Within r2SCAN with half a core hole, an O atom (neighbours Ga at 1.88 Å (which has 4 O), Zn at 2.06 Å (4 O), Zn at 2.09 Å (4 O), In at 2.17 Å (5 O); 2.38 Å from the defect) at an O vacancy (charge +2; the missing O was bonded to 1 Ga and 3 Zn; nearest metals Zn at 2.2 Å, Ga at 2.3 Å, Zn at 2.5 Å, Zn at 2.6 Å and Ga at 3.1 Å) in amorphous oxide with a metal composition of In:Ga:Zn = 1:3:6 (1 eV broadening applied, energy calibrant: measured ZnO peak) (remark: not checked against measurements; a learned potential made the glass; includes a lasting rearrangement of the glass) is found to have a peak cross-section of the O K-edge absorption (1st of 4 peaks) of 1.27 Mb, a peak cross-section of the O K-edge absorption (2nd of 4 peaks) of 0.99 Mb, a peak cross-section of the O K-edge absorption (3rd of 4 peaks) of 0.85 Mb and a peak cross-section of the O K-edge absorption (4th of 4 peaks) of 0.52 Mb.